DFT results

With r²SCAN+rVV10, we obtain for the reaction [C4H9O3P]H* + Hf(MeCp)2Me(OMe) → [C4H9O3P]Hf(MeCp)2(OMe)* + CH4 (Hf(MeCp)2Me(OMe) = methoxo(methyl)bis(methylcyclopentadienyl)hafnium) at a full inhibitor layer of butylphosphonic acid (bound by BuPO3H2 + OH* → PC4H10O3* + H2O; 3.4 per nm²) on amorphous SiO₂ surface bearing 4.1 OH groups per nm² (1.45 nm² periodic slab model) (remark: not checked against measurements; a spectator ligand has slipped on or left its metal; one patch of a glass that a learned potential made; the separated products may be too high; the slab has a lower form) a ΔE, separated reactants → separated products of -1.28 eV.
With optB88-vdW//rev-vdW-DF2, we obtain for the surface reaction CH₃CH(CH₃)NC(CH₃)NC(CH₃)CH₃_ads → CH₃CH(CH₃)NC(CH₃)NC(CH₂)CH₃_ads + H_ads on NiAl(110), Al/Ni termination (remark: the same calculation in rev-vdW-DF2 missed its lab check) an activation energy from the adsorbed reactant of 0.86 eV and a transition-state level on the energy profile, with the gas-phase reactant as zero of -0.88 eV.
Calculations on heavily nitrogen-doped 3C-SiC (F-43m, doping concentration 3.0×10²¹ cm⁻³, 6.25% Si-site substitution) (periodically repeated neutral impurity with 3m point symmetry, at the pure host's r2SCAN lattice constants, SOC not included) with r2SCAN (remark: not checked against measurements) yield a ΔE on doping of the lowest split CBM level (minority spin) of 0.040 eV, a minority-spin spectral weight of the lowest CBM sublevel of 19 %, a shift of the second-lowest minority-spin CBM-derived level upon doping of 0.298 eV and a minority-spin spectral weight carried by the second-lowest level arising from the splitting of the conduction band minimum (CBM) of 64 %.
Calculations on the etch step *NH + HBr(g) → Br (on 1 Al) + *NH-H (HBr splitting its H-Br bond) on AlN(101̄0) surface passivated with one fluorine atom on every top-layer aluminum and one hydrogen atom on every top-layer nitrogen (lateral cell size: 0.93 nm²) with r²SCAN+rVV10 (remark: not checked against measurements) yield a barrier height ΔE‡ above the adsorbed pre-reaction complex of 2.26 eV, a saddle-point energy relative to the separated-reactant asymptote of 1.83 eV, a backward barrier of 0.19 eV and an overall forward barrier (maximum energy rise between any two states in reaction order) of 2.26 eV.
Calculations on N on O's site in β-Ga2O3 in C2/m (on the O site with 3 Ga neighbours at a mean 1.87 Å, net spin 0 μB at charge +1 and 1 μB at charge 0) with r2SCAN (remark: a lower electronic state was found; the host also self-traps holes; such barriers missed their lab check, and real ones can be far lower) yield a classical hole trapping barrier from configuration-coordinate potential energy curves, defect charge 0 before capture of 0.39 eV.
With r2SCAN, we obtain for a Ga atom (bonded to 4 O; 3.98 Å from the defect) at an O vacancy (charge +2; the missing O was bonded to 1 In, 1 Ga and 2 Zn; nearest metals In at 2.2 Å, Ga at 2.4 Å, Zn at 2.4 Å, Zn at 2.5 Å and In at 3.6 Å) in non-crystalline InGaZnO₄ formed by cooling at 270 kelvin per picosecond (remark: not checked against measurements; a learned potential made the glass; without the cell's charged background, about 0.2 eV higher per unit of positive charge; with the core hole its sign may differ) an initial-state ΔBE(Ga 1s) vs. the Ga mean in the defect-free film of 0.18 eV and an initial-state gallium 1s core-electron binding energy minus that of the same atom without the defect of 0.15 eV.
With PBEsol (partly with r²SCAN force constants) + T-matrix, we obtain for V on Si's site in diamond cubic Si in Fd-3m (charge -1, 2 unpaired electrons) (remark: not checked against measurements; leaves out scattering by the defect's spin or reorientation; from a small supercell, whose images affect the defect strongly) a phonon frequency at the scattering resonance of 2.5 THz.
Calculations on a surface Rh atom (bonded to 9 Rh, and to Al of the adsorbate; level with the adsorbate-free surface's top heavy atom) beside reacted AlMe2Cl (split into CH3AlCl (on Rh) and CH3 (on Rh)) on Rh(111) (clean surface) (θ = 1.01 nm⁻²) with r²SCAN ΔSCF on r²SCAN+rVV10 geometries (remark: its lab check passed, but had no case like this; other products may be lower) yield a Rh 3d5/2 binding energy (referenced to the Fermi level, calibrated to one measured line) of 306.88 eV, a Rh 3d5/2 BE shift from the substrate signal of -0.34 eV, an initial-state Rh 3d5/2 chemical shift referenced to the substrate signal of -0.53 eV and a final-state contribution to the Rh 3d5/2 core-level shift relative to the substrate peak of 0.19 eV.